Calculated properties

With r2SCAN on HSE06 geometries, we obtain for a pair made of a vacant Hf site and a Si atom occupying a Hf lattice site in monoclinic HfO2 [P21/c] (charge -3, spin 1/2, about C1 symmetry, nucleus: Hf with 7 O at 2.04 to 2.27 Å, 4.28 Å from the atom with the most spin) (remark: the isotropic part lacks core polarization) an isotropic hyperfine coupling constant of ¹⁷⁷Hf of 1.80 MHz and an axial part (A∥ − A_iso)/2 of the ¹⁷⁷Hf hyperfine tensor of 0.49 MHz.